{"formula": "LaIrP", "sg": "#109", "case": "compare: structure", "xc": "LDA against the same structure", "E − E_ref (LDA, ref: lower-energy structure in the trial report) [meV per atom]": 24}
{"formula": "CaF2", "sg": "#62", "case": "compare: structure", "xc": "LDA against the same structure", "E − E_ref (LDA, ref: lower-energy structure in the trial report) [meV per atom]": 31}
{"formula": "LaB3O6", "sg": "#15", "case": "compare: structure", "xc": "LDA against the same structure", "E − E_ref (LDA, ref: lower-energy structure in the trial report) [meV per atom]": 51}